Computed values

PtAl (space group P213), free-standing 0.8 nm diameter [110] nanowire, 24 atoms per repeat, as Al12Pt12 by r²SCAN → share of the bulk's bonds lost in the ideal cut (bonds of up to 3.12 Å) 33 %, share of undercoordinated atoms in the ideal cut 88 %
Ag (space group Fm-3m, cubic), isolated [111] nanowire with a diameter of 1.31 nm, made, periodic cell containing 55 atoms by r²SCAN → share of the bulk's bonds lost in the ideal cut (bonds of up to 3.48 Å) 22 %, share of undercoordinated atoms in the ideal cut 65 %
Al (space group Fm-3m, cubic), isolated [111] nanowire with a diameter of 0.95 nm, made, periodic cell containing 31 atoms by r²SCAN → share of the bulk's bonds lost in the ideal cut (bonds of up to 3.38 Å) 29 %, share of undercoordinated atoms in the ideal cut 77 %
Au (space group Fm-3m, cubic), isolated [100] nanowire with a diameter of 1.07 nm, made, periodic cell containing 21 atoms by r²SCAN → share of the bulk's bonds lost in the ideal cut (bonds of up to 3.5 Å) 27 %, share of undercoordinated atoms in the ideal cut 76 %